[RPBE] Ni2Ga3 (P-3m1), (01-11) surface: RPBE molecular adsorption energy of H2O = -0.16 eV
[RPBE] triclinic La3 Pb1 S8 Sb4 Se4 (P1), (100) surface plane: RPBE molecular adsorption energy of H2O = -0.48 eV
[RPBE] monoclinic Ag1 Cd7 Mg8 Te16 (Pm), (001) surface plane: RPBE molecular adsorption energy of H2O = -0.09 eV
[RPBE] rhombohedral Br1 Mo3 S3 (R-3), (10-11) surface plane: RPBE molecular adsorption energy of H2O = -0.51 eV
[RPBE] cubic Cd2 P1 Rh3 (P4_132), (110) surface plane: RPBE molecular adsorption energy of H2O = -0.28 eV
[RPBE] cubic Al1 Ni2 Zn1 (Fm-3m), (110) surface plane: RPBE molecular adsorption energy of H2O = -0.22 eV
[RPBE] monoclinic Cr4 K1 Ni1 S8 (C2/m), (20-1) surface plane: RPBE molecular adsorption energy of H2O = -0.44 eV
[RPBE] tetragonal B2 Mo3 (P4/mbm), (201) surface plane: RPBE molecular adsorption energy of H2O = -0.44 eV